DFT results

Hf4Se5Te3 (Pm), two-dimensional crystal, number of layers: 2; HSE06+D3(BJ); calculated energy band gap 0.45 eV
ScPd2Cu, slab model of the (100) surface, ~10 Å slab cut parallel to {110} of the tetragonal parent structure, with Ag occupying the outermost Cu sites; PBEsol; calculated energy band gap 0.00 eV
Ta3NbPd8 (Immm); r2SCAN; avg. distance from Nb to its 10 NNs 2.765 Å
RhPt8Al2 (C2/m), (001) surface plane, 17.7 Å thick layer; TM; electronic density of states near the Fermi level (within about 0.2 eV) 0.855 states/eV per atom
Ti4MnCu (P4/mmm), Hf dopant on a Ti site (HfTi) (13-fold site), 1/16 substitution; optPBE-vdW (remark: doubtful: it includes the strain energy of another functional's geometry); ΔE_sub 0.34 eV
Y5SiSe4 (I4/m), (100) surface plane, 9.0 Å thick layer; MS1 (remark: doubtful: it includes the strain energy of another functional's geometry); E_surf 0.91 J/m^2
Ca2Pt2SiGe (P21); r2SCAN; crystal density 7.234 g cm⁻³; avg. NN distance rNN 2.593 Å; lattice constant a 6.398 Å; unit-cell edge length b 6.389 Å; c-axis lattice parameter 6.414 Å; β angle of the conventional unit cell 90.22 degrees
Ca2Pd3Ga (R-3m), Ta dopant on a Ca site (TaCa), 6.25% Ta substitution; HSE06; electronic density of states near the Fermi level (within about 0.4 eV) 0.360 states/eV per atom
TaW2MoN4 (P-6m2), (11-20) surface plane, 5.7 Å thick layer; HSE06; electronic density of states near the Fermi level (within about 0.2 eV) 0.275 states/eV per atom
Ru2NiCuAl4 (I4mm), (100) surface plane, 8.0 Å thick layer; HSE12s; workfunction 4.95 eV
Pb2CdO2Cl2 (C2/m), two-dimensional crystal, number of layers: 2; TM; EA 3.11 eV
Sc2ZrZn, slab model of the (110) surface, ≈9-Å-thick layer with the outermost Sc substituted by Al, indices in the ordered crystal's lattice basis; HSE06 (remark: doubtful); electronic density of states near the Fermi level (within about 0.2 eV) 0.417 states/eV per atom